First-principles data

crystal	space group	system	theory	result
CHI3	P6_3	under 3 GPa	SCAN	reciprocal of the direction-averaged inverse hole effective mass 0.612 mₑ
YWN3	C2/c	under 7.5 GPa	HSE06	calculated E_g 3.4 eV